With GLLB-SC, we obtain for a two-dimensional (2D) nanosheet of epsilon-MoO3 (2 layers thick) a conduction-band effective mass of 0.68 m₀. Calculations on the (11-20) surface of BeZn2S3 (P3m1) (3.7 Å film) with HSE06@PBE yield a theoretical E_g of 4.57 eV. Calculations on the 3C-GaP(110) surface (5.8-Å-thick slab) with GGA-PBEsol yield a γ_surf of 0.94 J/m². Measurements on it find a surface energy of 1.5 J/m² (single crystal, (110) face, indentation bend fracture). Calculations on CGe3Si4 (Pm, No. 6) with HSE yield a theoretical E_gap (HOMO-LUMO) of 0.060 eV. Calculations on the GeNi2(11-20) surface (P63/mmc, No. 194) (7.9-Å-thick slab) with MACE-MPA-0 (machine-learned potential) yield a γ_surf of 1.32 J/m². With revPBE+D3(BJ), we obtain for a neutral arsenic monovacancy (V_As) in As4GeSiZn2 (I-4, No. 82) (relative to the pure elements, supercell of 40 atoms) (remark: doubtful: it includes the strain energy of another functional's geometry) an energy of formation of 2.21 eV. Calculations on a two-dimensional (2D) nanosheet of MoSSe3Sn (Cm, No. 8) (2 layers thick) with LDA (remark: doubtful) yield a density of electronic states g(E) within roughly 0.2 eV on either side of the Fermi level of 0.392 states/eV per atom. With GGA-PBE, we obtain for ruthenium-site cobalt (Co_Ru) in L21 FeRu2Si (1 out of 16) a length of lattice vector a of 5.891 angstrom, a mean dopant–neighbour distance over the 8 closest atoms of 2.521 angstrom and a volumetric strain based on volume per atom of -0.666 %.